DFT results

Q: What does r²SCAN give for P diffusion along the Σ9 (221)[1-10] STGB in fcc Ir (remark: this method missed its lab check)?
A: The migration barrier of the pair of substitutional P and a vacancy on Ir sites (along [1-10]) is 1.52 eV, the migration barrier of the pair of substitutional P and a vacancy on Ir sites (along [11-4]) is 1.66 eV, the migration barrier of the P interstitial or interstitialcy (along [1-10]) is 0.83 eV and the migration barrier of the P interstitial or interstitialcy (along [11-4]) is 4.01 eV.